crystal; case; method; remark; impurity segregation energy with respect to the substitutional position in bulk Mo (negative = attractive) [eV]
Ni at the bcc Mo Σ13 (510)[001] symmetric tilt boundary; substituting for Mo 1.6 Å from the boundary plane, one solute atom per 0.76 nm²; DFT (r2SCAN); this method missed its lab check; -0.15
Ir at the coincidence boundary between Mo (001) and TiN (001); substituting for Mo 3.1 Å from the interface plane, one solute atom per 0.79 nm², matched at 8:9 surface cells, rotated by 45°, TiN strained by -0.7% and -0.7%; DFT (r2SCAN); "not checked against measurements; an idealized interface, with no sites tried inside the TiN"; -1.30